compound; space group; system; functional; result
O14Se3Zn4; I-4; -; HSE06 hybrid DFT; calculated bandgap 3.98 eV
PtGa; P63/mmc; (10-10) surface, slab: large; RPBE; "RPBE ΔE_ads(*H) -0.08 eV; RPBE ΔE_ads(*S) 0.35 eV; DFT-RPBE ΔΔE_ads(H − S) -0.43 eV"